First-principles data

[DFT-PBE] zinc-blende CuCl in F-43m, (110) surface, 7.7 Å film (remark: doubtful: the cells may differ in a second way, such as a distortion that only some of them made, so their differences needn't come from the stated change): calculated smallest direct gap = 1.767 eV; vs measured: bulk CuCl (F-43m): band gap 3.31 eV